DFT results

The (010) face of Ge5Si (space group P21/m) (film thickness: 4.0 Å, termination: H) was studied in DFT-HSE06, where its theoretical minimum vertical band gap equals 2.773 eV and its surface energy referenced to the bulk and molecular H2 equals 0.239 J/m². Within DFT (LDA), the (010) surface of TlInF3 (space group C2/m) (8.7 Å film) is found to have a theoretical minimum vertical band gap of 1.986 eV.